Calculated properties

We ran DFT-LDA on a F atom occupying an O lattice site (F_O) in rutile IrO2 (1-in-16 replacement) and found that its density of states within about 0.4 eV of the Fermi level is 0.480 states/eV per atom. When CoFe in R-3m is calculated with revPBE, the density of states within about 0.4 eV of the Fermi level is 1.220 states/eV per atom, the spin polarisation near the Fermi level is -41.09 % and the largest spin moment on one atom is 2.410 μB. Measurements on CoFe (Pm-3m) find an ordered moment of 2.9 μB (for Fe, ordered alloy, neutron diffraction and magnetometer). When a Sn atom occupying a Zr lattice site (Sn_Zr) in rock-salt ZrN (1-in-16 replacement) is calculated with DFT (PBE), the density of states within about 0.4 eV of the Fermi level is 0.332 states/eV per atom. When Ta2NbC3 in P-3m1 is calculated with WC, the density of states within about 0.4 eV of the Fermi level is 0.323 states/eV per atom. We ran r2SCAN meta-GGA on a Nb atom occupying a Mo lattice site (Nb_Mo) in ordered W0.5Mo0.5Ge0.5Si1.5 in P4mm (1-in-4 replacement) and found that its density of states within about 0.4 eV of the Fermi level is 0.178 states/eV per atom. We ran r2SCAN meta-GGA on F substituting for O (next to 2 Mn) in Ba2MnFeO6 in P4/mmm (16.7% F) and found that its density of states within about 0.4 eV of the Fermi level is 0.118 states/eV per atom, its spin polarisation near the Fermi level is 73.06 %, its net spin moment of the cell is 7.995 μB and its largest spin moment on one atom is 3.433 μB. We ran AM05 on a neutral Si vacancy (V_Si) in EuGe2-type CaSi2 in P-3m1 (supercell of 27 atoms) and found that its density of states within about 0.4 eV of the Fermi level is 0.318 states/eV per atom. We ran optB86b-vdW on HfTa4C5 in R-3m and found that its density of states within about 0.4 eV of the Fermi level is 0.287 states/eV per atom. When Rh2CoCu3Ni2 in Fmm2 is calculated with DFT (PBE), the density of states within about 0.4 eV of the Fermi level is 1.222 states/eV per atom, the spin polarisation near the Fermi level is -37.41 %, the largest spin moment on one atom is 1.739 μB and the energy of mixing from RhCo2Ni and RhCu2Ni in the Pmm2 structure is 39.54 meV/atom. When fcc Fe in Fm-3m is calculated with PW91, the density of states within about 0.4 eV of the Fermi level is 1.573 states/eV per atom, the spin polarisation near the Fermi level is 10.07 % and the largest spin moment on one atom is 0.960 μB. Experiment gives it an ordered moment of 0.7 μB (γ, for Fe, neutron diffraction). We ran rVV10 on δ-HfN and found that its density of states within about 0.4 eV of the Fermi level is 0.293 states/eV per atom. When Li2PtSb in F-43m is calculated with optB88-vdW, the density of states within about 0.4 eV of the Fermi level is 0.299 states/eV per atom. We ran r²SCAN+rVV10 on NbWSe2Te2 in P3m1 and found that its density of states within about 0.4 eV of the Fermi level is 0.431 states/eV per atom. When a B atom occupying a Si lattice site (B_Si) (site 4 of 4) in MoSi4C5 in P3m1 (1-in-16 replacement) is calculated with WC, the density of states within about 0.4 eV of the Fermi level is 0.198 states/eV per atom. When a S atom occupying a N lattice site (S_N) in Hf4CN2 in I4/mmm (1-in-10 replacement) is calculated with r2SCAN meta-GGA, the density of states within about 0.4 eV of the Fermi level is 0.404 states/eV per atom. We ran r2SCAN meta-GGA on La2CuO4 in Cmce and found that its density of states within about 0.4 eV of the Fermi level is 0.135 states/eV per atom. We ran LAK on Ta8C5 in R-3m and found that its density of states within about 0.4 eV of the Fermi level is 0.398 states/eV per atom. When N substituting for O in Hf2CO in R-3m (25% N) is calculated with DFT-LDA, the density of states within about 0.4 eV of the Fermi level is 0.273 states/eV per atom. When HfTa2NbC4 in I4/mmm is calculated with DFT (PBEsol), the density of states within about 0.4 eV of the Fermi level is 0.290 states/eV per atom. We ran DFT (PBEsol) on a P atom occupying a Ge lattice site (P_Ge) (site 1 of 3) in ordered PbSi1.5Ge2.5 in I-4m2 (with 4% phosphorus) and found that its density of states within about 0.4 eV of the Fermi level is 0.155 states/eV per atom. When Sb substituting for Si (site 1 of 2) in Ge3Si2C in P3m1 (1 in 8) is calculated with GFN1-xTB (tight binding), the density of states within about 0.4 eV of the Fermi level is 0.192 states/eV per atom. When a neutral Mo-on-W antisite in WMoSi4 in C2/m (36-atom cell) is calculated with DFT (PBE), the density of states within about 0.4 eV of the Fermi level is 0.122 states/eV per atom. We ran DFT-LDA on a S atom occupying a Se lattice site (S_Se) in PdTeSe in P3m1 (1-in-9 replacement) and found that its density of states within about 0.4 eV of the Fermi level is 0.405 states/eV per atom. We ran r2SCAN meta-GGA on a Sb atom occupying a Sn lattice site (Sb_Sn) in Y2Al3SnSi in Cm (1-in-4 replacement) and found that its density of states within about 0.4 eV of the Fermi level is 0.265 states/eV per atom. When Mg2Sc in P63/mmc is calculated with TPSS, the density of states within about 0.4 eV of the Fermi level is 1.047 states/eV per atom. We ran DFT (PBE) on As substituting for N in TaRuN in P4/nmm (1 in 8) and found that its density of states within about 0.4 eV of the Fermi level is 0.588 states/eV per atom. When Hf2MoSiC4 in P3m1 is calculated with SCAN, the density of states within about 0.4 eV of the Fermi level is 0.250 states/eV per atom. We ran DFT (PBEsol) on a neutral Pt vacancy in BaPtAs in P213 (24-atom cell) and found that its density of states within about 0.4 eV of the Fermi level is 0.447 states/eV per atom. When a Mo atom occupying a Hf lattice site (Mo_Hf) in HfZrCN in R3m (1-in-7 replacement) is calculated with DFT (PBEsol), the density of states within about 0.4 eV of the Fermi level is 0.231 states/eV per atom. We ran r2SCAN meta-GGA on a N atom occupying an O lattice site (N_O) in Sr2MgReO6 in Fm-3m (1-in-24 replacement) (remark: doubtful) and found that its density of states within about 0.4 eV of the Fermi level is 0.238 states/eV per atom and its spin polarisation near the Fermi level is 84.85 %. We ran PW91 on TiRu2Al in P4/mmm and found that its density of states within about 0.4 eV of the Fermi level is 0.541 states/eV per atom. We ran DFT (PBEsol) on a C atom occupying a N lattice site (C_N) (next to 1 Hf, 2 Ti and 3 Zr) in HfZr4Ti2N7 in Cm (with 7.14% carbon) and found that its density of states within about 0.4 eV of the Fermi level is 0.345 states/eV per atom.